DFT results

| formula | system | theory | remark | result |
|---|---|---|---|---|
| amorphous mixed oxide of indium, gallium and zinc in the atomic proportions 2:1:2 | O atom (of those within 4 Å) whose 1s level changes most at an O vacancy (charge 0) | r2SCAN with half a core hole | such values missed their lab check; a learned potential made the glass; some sites may ionize in a larger cell; some sites include a lasting rearrangement of the glass | average O K-edge NEXAFS onset energy (3 sites each bonded to 1 In and 2 Ga, 0.25 Mb cross-section criterion, 1 eV broadening, aligned using the experimental ZnO peak) 531.84 eV; site-averaged O K-edge XANES centroid (27 sites, range 528–548 eV, broadening 1 eV, aligned to the experimental ZnO peak) 538.74 eV; O K-edge XANES centroid energy (min. of 27 sites, range 528–548 eV, broadening 1 eV, calibrated to the expt. ZnO peak) 538.15 eV; highest O K-edge XAS centroid among 27 sites (528–548 eV window, 1 eV broadening, aligned to the experimental peak of ZnO) 539.44 eV; site-to-site scatter of the normalized first moment of the O K-edge absorption spectrum (1σ, 27 sites) 0.35 eV |
| amorphous oxide of In and Zn in the atomic ratio 1:5 | O atom (neighbours Zn at 1.89 Å (which has 3 O), Zn at 1.94 Å (3 O), Zn at 1.99 Å (4 O), In at 2.23 Å (6 O); 3.45 Å from the defect) at an O vacancy (charge +2; the missing O was bonded to 4 Zn; nearest metals Zn at 2.1 Å, Zn at 2.5 Å, Zn at 2.6 Å, Zn at 2.7 Å and Zn at 3.7 Å), smeared by 1 eV, energy axis anchored to the peak position measured for ZnO | LAK with a full core hole on r2SCAN geometries | such values missed their lab check; a learned potential made the glass; includes a lasting rearrangement of the glass | oxygen K-edge XAS onset (0.25 Mb cross-section threshold) 531.86 eV; O K-edge XAS centroid (528–548 eV) 538.63 eV; E_peak (O K-edge XAS, peak 1 of 3) 534.6 eV; E_peak (O K-edge XAS, 2nd of 3 peaks) 536.4 eV; hν at O K-edge XAS peak 3 of 3 540.5 eV |
| amorphous mixed oxide of indium, gallium and zinc in the atomic proportions 2:3:1 | O atom (neighbours Zn at 1.97 Å (which has 4 O), Zn at 2.05 Å (6 O), In at 2.08 Å (6 O), In at 2.09 Å (5 O)), defect-free, melt-quenched sample 1, broadened by 1 eV, energy scale aligned to the experimental peak of ZnO | LAK with a full core hole on r2SCAN geometries | such values missed their lab check; a learned potential made the glass | oxygen K-edge XAS onset (0.25 Mb cross-section threshold) 531.99 eV; O K-edge XAS centroid (528–548 eV) 538.67 eV; E_peak (O K-edge XAS, peak 1 of 3) 536.3 eV; E_peak (O K-edge XAS, 2nd of 3 peaks) 538.9 eV; hν at O K-edge XAS peak 3 of 3 546.4 eV |
| a-InGaZnO4 (cooling rate 270 K/ps) | O atom (of those within 4 Å) whose 1s level changes most at an O vacancy (charge +2) | r2SCAN with a full core hole | such values missed their lab check; a learned potential made the glass; some sites aren't minima in HSE06; some sites include a lasting rearrangement of the glass | 34-site average of the O K-shell photoabsorption threshold Eth (0.25 Mb crossing, 1 eV smearing, calibrated to the experimental ZnO peak position) 531.92 eV; lower end of the range of oxygen K-edge onsets across 34 sites (defined at 0.25 Mb, 1 eV spectral broadening, energy axis calibrated with the measured ZnO peak) 530.27 eV; O K-edge onset (σ = 0.25 Mb, 1 eV broadening, calibrated to expt. ZnO peak, max. of 34 sites) 532.72 eV; O K-edge onset std. dev. (1σ, 34 sites) 0.66 eV; average O K-edge NEXAFS onset energy (4 sites each bonded to 2 In and 1 Ga, 0.25 Mb cross-section criterion, 1 eV broadening, aligned using the experimental ZnO peak) 531.30 eV; average O K-edge NEXAFS onset energy (3 sites each bonded to 2 In and 2 Zn, 0.25 Mb cross-section criterion, 1 eV broadening, aligned using the experimental ZnO peak) 531.83 eV |
| amorphous mixed oxide of indium, gallium and zinc in the atomic proportions 1:4:1 | O atom (of a hydroxyl; neighbours Ga at 1.94 Å (which has 5 O), Ga at 1.95 Å (5 O); H at 0.969 Å; 0.97 Å from the defect) at interstitial H (charge +1; as a hydroxyl; nearest metals Ga at 2.5 Å, Ga at 2.6 Å, Ga at 2.6 Å, Ga at 3.1 Å and Ga at 3.2 Å), smeared by 1 eV, energy axis anchored to the peak position measured for ZnO | LAK with a full core hole on r2SCAN geometries | such values missed their lab check; a learned potential made the glass | oxygen K-edge XAS onset (0.25 Mb cross-section threshold) 533.68 eV; O K-edge XAS centroid (528–548 eV) 540.01 eV; E_peak (O K-edge XAS, peak 1 of 3) 536.0 eV; E_peak (O K-edge XAS, 2nd of 3 peaks) 540.9 eV; hν at O K-edge XAS peak 3 of 3 544.2 eV |
| amorphous oxide of In and Zn in the atomic ratio 1:2 | O atom (neighbours Zn at 1.85 Å (which has 3 O), Zn at 1.97 Å (4 O), In at 2.11 Å (5 O), In at 2.46 Å (6 O)), quenched configuration 7, free of defects, after an energy-lowering rearrangement, broadening width 1 eV, measured ZnO peak used as the energy calibration standard | LAK with a full core hole on r2SCAN geometries | such values missed their lab check; a learned potential made the glass | oxygen K-edge XAS onset (0.25 Mb cross-section threshold) 531.28 eV; O K-edge XAS centroid (528–548 eV) 538.49 eV; E_peak (O K-edge XAS, peak 1 of 3) 532.2 eV; E_peak (O K-edge XAS, 2nd of 3 peaks) 537.5 eV; hν at O K-edge XAS peak 3 of 3 542.9 eV |
| amorphous mixed oxide of indium, gallium and zinc in the atomic proportions 3:2:1 | O atom (neighbours Ga at 1.87 Å (which has 4 O), In at 2.18 Å (6 O), In at 2.28 Å (6 O), In at 2.31 Å (6 O)), defect-free, melt-quenched sample 5, broadened by 1 eV, energy scale aligned to the experimental peak of ZnO | r2SCAN with half a core hole | such values missed their lab check; a learned potential made the glass | oxygen K-edge XAS onset (0.25 Mb cross-section threshold) 532.16 eV; O K-edge XAS centroid (528–548 eV) 538.71 eV; E_peak (O K-edge XAS, peak 1 of 2) 534.4 eV; E_peak (O K-edge XAS, 2nd of 2 peaks) 538.2 eV |
| amorphous oxide of Ga and Zn in the atomic ratio 1:5 | O atom (of a hydroxyl; neighbours Zn at 1.98 Å (which has 4 O), Zn at 2.07 Å (5 O), Zn at 2.40 Å (5 O); H at 0.977 Å; 0.98 Å from the defect) at interstitial H (charge +1; as a hydroxyl; nearest metals Zn at 2.4 Å, Zn at 2.5 Å, Zn at 2.6 Å, Zn at 2.8 Å and Zn at 2.8 Å), smeared by 1 eV, energy axis anchored to the peak position measured for ZnO | r2SCAN with a full core hole | such values missed their lab check; a learned potential made the glass | oxygen K-edge XAS onset (0.25 Mb cross-section threshold) 533.33 eV; O K-edge XAS centroid (528–548 eV) 539.50 eV; E_peak (O K-edge XAS, peak 1 of 3) 535.8 eV; E_peak (O K-edge XAS, 2nd of 3 peaks) 542.9 eV; hν at O K-edge XAS peak 3 of 3 546.7 eV |
| amorphous oxide of Ga and Zn in the atomic ratio 2:1 | O atom (neighbours Ga at 1.84 Å (which has 4 O), Zn at 1.92 Å (5 O), Zn at 2.02 Å (4 O), Zn at 2.18 Å (4 O)), defect-free, melt-quenched sample 6, broadened by 1 eV, energy scale aligned to the experimental peak of ZnO | LAK with a full core hole on r2SCAN geometries | such values missed their lab check; a learned potential made the glass | oxygen K-edge XAS onset (0.25 Mb cross-section threshold) 532.27 eV; O K-edge XAS centroid (528–548 eV) 538.91 eV; E_peak (O K-edge XAS, peak 1 of 5) 533.9 eV; E_peak (O K-edge XAS, 2nd of 5 peaks) 536.9 eV; hν at O K-edge XAS peak 3 of 5 538.3 eV; photon energy of the 4th of 5 absorption maxima at the oxygen K edge 543.0 eV |
| amorphous In2O3 | O atom (neighbours In at 2.15 Å (which has 5 O), In at 2.16 Å (6 O), In at 2.25 Å (4 O), In at 2.34 Å (5 O); 2.33 Å from the defect) at an O vacancy (charge 0; the missing O was bonded to 4 In; nearest metals In at 1.7 Å, In at 2.2 Å, In at 2.3 Å, In at 2.6 Å and In at 3.8 Å), 1 eV broadening, energy scale calibrated to ZnO's measured peak | r2SCAN with a full core hole | such values missed their lab check; a learned potential made the glass; it may ionize in a larger cell; includes a lasting rearrangement of the glass | oxygen K-edge XAS onset (0.25 Mb cross-section threshold) 531.07 eV; O K-edge XAS centroid (528–548 eV) 537.87 eV; E_peak (O K-edge XAS, peak 1 of 3) 533.7 eV; E_peak (O K-edge XAS, 2nd of 3 peaks) 537.1 eV; hν at O K-edge XAS peak 3 of 3 539.4 eV |
| amorphous In-Ga-Zn oxide (In:Ga:Zn = 2:1:1) | O atom (neighbours Ga at 1.83 Å (which has 4 O), Zn at 1.93 Å (5 O), In at 2.25 Å (6 O)), defect-free, quenched sample 8, 1 eV broadening, energy scale calibrated to ZnO's measured peak | r2SCAN with a full core hole | such values missed their lab check; a learned potential made the glass | oxygen K-edge XAS onset (0.25 Mb cross-section threshold) 531.96 eV; O K-edge XAS centroid (528–548 eV) 538.42 eV; E_peak (O K-edge XAS, peak 1 of 2) 535.0 eV; E_peak (O K-edge XAS, 2nd of 2 peaks) 542.0 eV |
| amorphous oxide of In and Ga in the atomic ratio 1:1 | O atom (neighbours In at 2.03 Å (which has 5 O), In at 2.04 Å (6 O), In at 2.10 Å (6 O)), defect-free, melt-quenched sample 7, broadened by 1 eV, energy scale aligned to the experimental peak of ZnO | LAK with a full core hole on r2SCAN geometries | such values missed their lab check; a learned potential made the glass | oxygen K-edge XAS onset (0.25 Mb cross-section threshold) 531.67 eV; O K-edge XAS centroid (528–548 eV) 538.54 eV; E_peak (O K-edge XAS, peak 1 of 2) 533.5 eV; E_peak (O K-edge XAS, 2nd of 2 peaks) 539.1 eV |
| amorphous oxide of In and Ga in the atomic ratio 1:5 | O atom (neighbours Ga at 1.89 Å (which has 5 O), Ga at 1.95 Å (6 O), Ga at 2.02 Å (5 O)), defect-free, melt-quenched sample 8, broadened by 1 eV, energy scale aligned to the experimental peak of ZnO | LAK with a full core hole on r2SCAN geometries | such values missed their lab check; a learned potential made the glass | oxygen K-edge XAS onset (0.25 Mb cross-section threshold) 532.09 eV; O K-edge XAS centroid (528–548 eV) 538.80 eV; E_peak (O K-edge XAS, peak 1 of 4) 534.1 eV; E_peak (O K-edge XAS, 2nd of 4 peaks) 536.6 eV; hν at O K-edge XAS peak 3 of 4 539.3 eV; photon energy of the 4th of 4 absorption maxima at the oxygen K edge 544.4 eV |